Simulation summary

Compound  Symmetry  Functional  Result
PdGeIrO$_6$  P$\bar{3}$1c, trigonal  DFT (r2SCAN)  Pd local moment -0.25 μB; Ir local moment 0.52 μB; O local moment 0.08 μB
C$_{14}$H$_{18}$Cl$_2$CrN$_2$  P$\bar{1}$, triclinic  r2SCAN+rVV10  N local moment -0.03 μB; Cr local moment 3.10 μB
AuHf$_4$C$_2$S  P$\bar{6}$m2, hexagonal  DFT (r2SCAN)  Au local moment 0.03 μB
Ba2CaCoFe2F14  C2/c  r2SCAN+U  Co local moment -2.61 μB; Fe local moment 4.05 μB
KEuS$_2$O$_8$  P$\bar{3}$m1, trigonal  DFT (r2SCAN)  Eu local moment 5.98 μB
UMnLiSe$_4$  Imma, orthorhombic  r2SCAN+rVV10  Mn local moment 4.17 μB; U local moment 1.75 μB
GdTcRhSi2  I-4m2  DFT (r2SCAN)  Gd local moment 7.13 μB; Tc local moment 0.05 μB
RhCuKBr$_6$  C2, monoclinic  r2SCAN+U+rVV10  Cu local moment 0.50 μB; Rh local moment 0.03 μB